DFT results

crystal, symmetry, case, method, remark, result
Sr3Mo2N6, Imm2, at 300 K, r²SCAN, -, median velocity of phonons carrying heat along the worst-conducting direction 2.4 km s⁻¹; median phonon scattering time for heat-carrying modes in the direction of poorest heat conduction 14 ps
chalcopyrite CdSnP2, I-42d, -, r2SCAN and r2SCAN+rVV10, signs depend on the cell's orientation, ionic Pockels coefficient r63 0.56 pm/V; ionic Pockels coefficient r41 0.56 pm/V
tetragonal AgOTeY, P4/nmm, -, HSE06 + spin-orbit coupling, -, thermoelectric power of the undoped crystal at 900 K 249 uV/K
monoclinic ordered Sc0.125Ga0.875N, Cm, T = 600 K, r²SCAN, -, median MFP of heat-carrying phonons 120 nm; median phonon group velocity (heat-carrying modes) 3.7 km s⁻¹; median lifetime of heat-carrying phonons 27 ps
monoclinic NiSe3Si, C2/m, -, r2SCAN+rVV10, -, rms displacement of Ni along the a axis at 298 K 0.139 Å; rms displacement of Ni along the b axis at 298 K 0.087 Å; square root of the c-axis mean-square displacement (MSD) of Ni at 298 K 0.122 Å; rms displacement of Si along the a axis at 298 K 0.141 Å; rms displacement of Si along the b axis at 298 K 0.088 Å; square root of the c-axis mean-square displacement (MSD) of Si at 298 K 0.123 Å
tetragonal CuKO, I4/mmm, -, r2SCAN + spin-orbit coupling, "The undoped crystal's own electrons and holes change the coefficient by 10 μV/K or more up to 10¹⁸ per cm³ at 900 K, and the second set's often at heavier doping and lower temperature too. Those values hang on the gap, and on giving electrons and holes the same relaxation time. r2SCAN usually makes a gap too narrow; The holes are so heavy that they may hop rather than move in bands, which the calculation assumes", "thermopower S (undoped, a direction, 900 K) -963 uV/K; Seebeck coefficient Sc of the undoped material at 900 K -287 uV/K"
rhombohedral AuF6Ni, R-3, -, r2SCAN+U, -, 1D u_rms(Ni) at 0 K 0.041 Å; 1D u_rms(Au) at 0 K 0.030 Å; 1D u_rms(F) at 0 K 0.064 Å
tetragonal CuGaGeTe4, I-4, T = 300 K, r2SCAN+rVV10, -, upper cut-off frequency enclosing 50% of the integrated spectral thermal conductivity κ(ω) for 100 nm grains 42 cm^-1; upper cut-off frequency enclosing 90% of the integrated spectral thermal conductivity κ(ω) for 100 nm grains 74 cm^-1
orthorhombic AsO5P, P212121, -, r²SCAN, -, elastic stiffness C44 98.5 GPa; elastic stiffness C55 102 GPa; elastic stiffness C66 104 GPa
12R-Ba4O12Ru3Zr, -, -, r²SCAN, -, magnetization M 0.00 μB/atom
orthorhombic ScSi3, Cmcm, -, r²SCAN, -, unscreened plasma energy ħω_pl 5.4 eV; rms Fermi velocity 0.78 ×10⁶ m/s; density of states at the Fermi level for both spins 0.30 per eV per atom; electron-phonon coupling strength 0.47; λtr 0.54; phonon energy ħω where cumulative λtr(ω) reaches λtr/2 25 meV
orthorhombic BLaS3, Pna21, T = 600 K, r²SCAN, -, lattice contribution to the thermal conductivity parallel to a 0.64 W/(m·K); LTC along the b-axis 0.90 W/(m·K); c-axis lattice thermal conductivity 1.1 W/(m·K)
cubic AlCr4NiS8, F-43m, T = 300 K, r²SCAN, -, upper cut-off frequency enclosing 50% of the integrated spectral thermal conductivity κ(ω) for 100 nm grains 85 cm^-1; upper cut-off frequency enclosing 90% of the integrated spectral thermal conductivity κ(ω) for 100 nm grains 199 cm^-1
MoF3, R-3c, -, r2SCAN+U, without LO-TO splitting, maximum zone-center phonon frequency (no LO-TO splitting) 614 cm^-1
tetragonal MgNi2O4, I41/amd, T = 600 K, r2SCAN+U, -, lattice thermal conductivity 10 W/(m·K); isotope-pure lattice thermal conductivity (LTC) 10 W/(m·K); lattice contribution to the thermal conductivity with 100 nm grains 7.2 W/(m·K); lattice thermal diffusivity 2.7 mm²/s; volumetric specific heat at constant volume 3.81 MJ/(m³ K); heat-capacity-weighted anharmonic linewidth (% of frequency) 2.1
monoclinic La4N2S3, C2/m, -, r2SCAN+rVV10, -, rms displacement of La along the a axis at 298 K 0.082 Å; rms displacement of La along the b axis at 298 K 0.075 Å; square root of the c-axis mean-square displacement (MSD) of La at 298 K 0.078 Å; rms displacement of N along the a axis at 298 K 0.096 Å; rms displacement of N along the b axis at 298 K 0.087 Å; square root of the c-axis mean-square displacement (MSD) of N at 298 K 0.090 Å